Computed values

[DFT-LDA] Ti2Ga (P6_3/mmc), neutral Ti monovacancy (14-fold site), Ti-rich limit, 36-atom supercell (remark: doubtful: it includes the strain energy of another functional's geometry): energy of formation = 1.9 eV
[r2SCAN+D4] Ga2AlSb3 (Cm), neutral Sb monovacancy (next to 2 Al and 2 Ga), relative to the pure elements, supercell of 30 atoms (remark: doubtful: it includes the strain energy of another functional's geometry): energy of formation = 3.6 eV
[DFT (PBEsol)] ordered In0.5Al0.5P0.5Sb0.5 (P3m1), neutral P monovacancy, relative to the pure elements, supercell of 36 atoms: energy of formation = 2.3 eV
[PET-OMAD-S (machine-learned potential)] CuAu-I-type GaSb0.5As0.5, neutral Sb monovacancy, relative to the pure elements, supercell of 32 atoms: energy of formation = 2.2 eV
[optB88-vdW] rock-salt ScN, neutral Sc monovacancy, N-rich limit, 32-atom supercell (remark: doubtful: it includes the strain energy of another functional's geometry): energy of formation = 4.6 eV
[DFT-LDA] Hf2CN (P-3m1), neutral C-on-N antisite, 36-atom cell, from the pure elements: energy of formation = 2.7 eV
[PET-OMat-S (machine-learned potential)] Ti2HfCN2 (P3m1), neutral Hf vacancy, 24-atom cell, from the pure elements: energy of formation = 4.9 eV
[DFT (PBE)] TiNbCo4 (F-43m), neutral Co on the Ti site, relative to the pure elements, supercell of 24 atoms: energy of formation = 1.0 eV
[PET-OMat-S (machine-learned potential)] CoPdTe4 (P2/m), neutral B interstitial, -1.6% biaxial strain in the (001) plane ({10-10} of the parent hexagonal lattice), 24-atom supercell, relative to the pure elements: energy of formation = 2.1 eV
[DFT (PBE)] ordered Mg0.4Cd0.6Te (Cm), neutral Te monovacancy (site 3 of 5), relative to the pure elements, supercell of 30 atoms: energy of formation = 3.6 eV
[PBE+D3] BaSrAl2As2 (Pm), neutral Sr vacancy, 24-atom cell, from the pure elements (remark: doubtful): energy of formation = 2.7 eV
[DFT-LDA] MgZn2O3 (P3m1), neutral O monovacancy (site 5 of 6), relative to the pure elements, supercell of 36 atoms (remark: doubtful: it includes the strain energy of another functional's geometry): energy of formation = 5.2 eV